Simulation summary

| Formula | Space group | Case | Method | Remark | Result |
|---|---|---|---|---|---|
| orthorhombic InSbSe₃ | Cmc2₁, orthorhombic | (010) slab | the study of adsorption in HSE06+D4 (starting from r²SCAN+rVV10's structures) | at this coverage | adsorption energy of H by HSE06+D4 1.26 eV |
| orthorhombic YNiSi | Pnma, orthorhombic | (101) slab | r²SCAN | - | adsorption energy of whole NH3 in r2SCAN -0.97 eV |
| monoclinic Pd₅Se₂ | C2/c, monoclinic | - | r²SCAN | - | volume 16.4 Å³ per atom |
| trigonal Hf₃₆F | P3m1, trigonal | ISPIN = 1 | r²SCAN | - | formation energy -0.09 eV per atom |
| tetragonal LaMn₂Ge₂ | I4/mmm, tetragonal | - | r²SCAN | - | bulk modulus 79 GPa |
| rhombohedral CaZrO₃ (calcium zirconate) | R3c, rhombohedral | ion: Cu, by: interstitial, directions: 1 | HSE06 (on a learned potential's structures, which DFT didn't relax again where its forces were small, with any size correction from that potential's own relaxations, and in HSE06's lattice) | - | migration barrier for interstitial Cu along the easiest path, by HSE06 0.869 eV |
| BiTaO4 | Pnna | - | HSE06 | - | magnetic moment 0.00 μB per atom |
| Zr2CoAs | P21/m | (012) surface | r²SCAN | - | work function 3.80 eV |
| orthorhombic SrV₆O₁₁ | Ama2, orthorhombic | - | r²SCAN+U | - | density 4.95 g/cm³; energy above competing phases 6 meV/atom |
| orthorhombic Cs₂ZnZrSe₄ | Fddd, orthorhombic | - | r²SCAN+rVV10 | - | volume 35.2 Å³ per atom |
| La17Sc6SbO36 | P1 | - | PBEsol | - | bulk modulus 124 GPa |
| AsPO5 | P212121 | - | an optimally tuned hybrid with spin-orbit coupling | - | computed band gap 5.82 eV |
| orthorhombic La₂ZrS₅ | Pnma, orthorhombic | - | DD-r²SCANH with spin-orbit coupling | - | excess of the least direct gap over the band gap by DD-r2SCANH 0.00 eV |
| monoclinic Cu₂ZnSnS₄ (CZTS) | Pc, monoclinic | - | HSE06 | - | computed band gap 1.36 eV |
| monoclinic Pt₂Ge₅ | C2/c, monoclinic | Nᵢ center | r²SCAN | with the framework broken | binding energy of one added N atom -1.44 eV |
| monoclinic Sc₅O₂ | C2/c, monoclinic | - | r²SCAN | - | largest atomic moment 0.27 μB; magnetisation 0.00 T; size of the spin polarisation at Fermi level 0.00 %; lead of parallel spins over the best other order -45 meV per magnetic atom |